Al$_2$Mn$_2$SiGe (space group P4mm), 1/1 SL; BLYP; magnetic moment per atom: 0.6 μ_B/atom